Computed values

formula	method	remark	adatom hop rate per path along the second-easiest diffusion direction at 25 °C [s⁻¹]	adatom hop rate per path along the second-easiest diffusion direction at 100 °C [s⁻¹]	adatom hop rate per path along the second-easiest diffusion direction at 250 °C [s⁻¹]	adatom hop rate per path along the second-easiest diffusion direction at 400 °C [s⁻¹]
individual Na atom on an uncovered InP(110) substrate	transition-state theory on rev-vdW-DF2 with r²SCAN+rVV10's prefactor	the same calculation in r2SCAN+rVV10 missed its lab check on barriers	490	46000	8.2e+06	1.5e+08
single palladium adatom on the bare NiSi(010) surface indexed in the Pnma setting with b as the smallest lattice parameter	transition-state theory on RPBE with r²SCAN+rVV10's prefactor	the same calculation in r2SCAN+rVV10 missed its lab check on barriers; the thin slab distorts; the surface is metastable, as it has a lower form	4.7e-13	5e-08	0.026	39
a single F adatom on bare RuO2(110)	transition-state theory on rev-vdW-DF2	the same calculation in r2SCAN+rVV10 missed its lab check on barriers	1.1e-33	1.5e-24	3.8e-14	2.3e-08
a single Zn adatom on bare Ge(100), with buckled dimers (p(2×2))	transition-state theory on HSE06//r²SCAN+rVV10 with r²SCAN+rVV10's prefactor	the same calculation in r2SCAN+rVV10 missed its lab check on barriers	440	60000	1.6e+07	3.6e+08
individual Hf atom on an uncovered AlN(10$\bar{1}$0) substrate	transition-state theory on PBEsol with r²SCAN+rVV10's prefactor	the same calculation in r2SCAN+rVV10 missed its lab check on barriers; the adatom is metastable, as it's lower once it enters or rearranges the surface	6.1e-47	5.4e-35	2.3e-21	8.2e-14
isolated tantalum adatom on the (110) surface of copper subjected to 3% tensile biaxial strain	transition-state theory on r²SCAN+rVV10	not checked against measurements; the adatom is metastable, as it's lower once it enters or rearranges the surface	5e-22	2.8e-15	1.4e-07	0.0026
Rh monomer on W(100)	transition-state theory on r²SCAN+rVV10	this method missed its lab check on barriers; the slab's magnetism may be an artefact	4.5e-08	0.00039	12	3800
individual Al atom on an uncovered GaAs(110) substrate	transition-state theory on PBEsol with r²SCAN+rVV10's prefactor	the same calculation in r2SCAN+rVV10 missed its lab check on barriers	0.78	290	240000	1e+07
In monomer on Mo(211)	transition-state theory on PBEsol with r²SCAN+rVV10's prefactor	the same calculation in r2SCAN+rVV10 missed its lab check on barriers	1.6e-10	5.3e-06	0.75	540
a single In adatom on bare Si(100), with buckled dimers (p(2×2))	transition-state theory on HSE06//r²SCAN+rVV10 with r²SCAN+rVV10's prefactor	the same calculation in r2SCAN+rVV10 missed its lab check on barriers; may depend on the cell and k-mesh	1.6e+07	1.8e+08	2.8e+09	1.3e+10
a single Zn adatom on Rh(110)	transition-state theory on PBEsol	the same calculation in r2SCAN+rVV10 missed its lab check on barriers	1.7e-07	0.0013	36	10000
single Zn atom adsorbed on the pristine β-Mo$_{2}$N(001) surface	transition-state theory on r²SCAN+rVV10 with rev-vdW-DF2's prefactor	this method missed its lab check on barriers; the slab's magnetism may be an artefact	0.011	12	39000	3.4e+06
Pt monomer on Ag(110)	transition-state theory on r²SCAN+rVV10	this method missed its lab check on barriers; the adatom is metastable, as it's lower once it enters or rearranges the surface	1.3e-22	9.9e-16	6.6e-08	0.0014
a single Ag adatom on bare NiAl(110)	transition-state theory on rev-vdW-DF2 with r²SCAN+rVV10's prefactor	the same calculation in r2SCAN+rVV10 missed its lab check on barriers	3e+07	2.6e+08	3.1e+09	1.2e+10